We ran r2SCAN on GaNb on amorphous HfO2 (remark: a learned potential made the glass; this method failed a lab check: effective work function on HfO₂) and found that its effective work function is 4.05 eV.
We ran r2SCAN on Fe₅Ni₆Ge [#123] and found that its theoretical density is 8.61 g cm⁻³, its decomposition energy ΔEd (compound minus competing phases) is 29 meV atom⁻¹, its cohesive energy Ec is 4.70 eV/atom and its total DOS at the Fermi energy is 0.65 per eV per atom.
We ran r2SCAN+rVV10 with HSE06 band edges on Fm-3m Cs2PtCl6(100) on C2/c BiVO4(010) and found that its valence-band offset (Cs₂PtCl₆ minus BiVO₄) is 1.22 eV and its conduction-band offset (Cs₂PtCl₆ minus BiVO₄) is 1.24 eV.
We ran r2SCAN+rVV10 on Cmcm InVO4(011) on Pm-3m PbTiO3(100) and found that its work of separation per unit area is 1.26 J m-2, its shortest film–substrate distance is 1.97 Å and its interfacial dipole energy is 0.751 eV.
When Fddd TiSi2(111) on Cmc21 Si2N2O(010), fit 2 is calculated with r2SCAN+rVV10, the shortest film–substrate distance is 1.73 Å and the interfacial dipole energy is -0.694 eV.
When Cs₂SnCl₆(110) on CuGaS₂(110) is calculated with r2SCAN+rVV10, the work of separation per unit area is 0.286 J m-2, the shortest film–substrate distance is 2.48 Å and the interfacial dipole energy is -0.845 eV.
We ran r2SCAN+rVV10 with HSE06 band edges on the Cu₂CdSnS₄(001)/MgIn₂S₄(100) heterointerface and found that its valence-band offset (Cu₂CdSnS₄ minus MgIn₂S₄) is 1.94 eV and its conduction-band offset (Cu₂CdSnS₄ minus MgIn₂S₄) is 0.280 eV.
When the Nb(110)/1L-SnS₂ contact is calculated with r2SCAN+rVV10 (remark: the sheet didn't stay whole), the unrelaxed separation energy per unit area is 8.41 J m-2, the monolayer–substrate separation is 1.73 Å, the contact work function is 4.68 eV and the shift of the vacuum level caused by the 2D overlayer is 1.52 eV.